Simulation summary

Calculations on Cl adsorbed on clean TiN(100), coverage 8.4 nm⁻² (simulation cell with a 0.71 nm² cross-section parallel to the surface) with r2SCAN+rVV10 yield a mean QTAIM (Bader) atomic charge of added Cl bonded to 1 Ti of -0.50 e and a mean Cl-Ti bond length for added chlorine bonded to 1 Ti of 2.210 Å.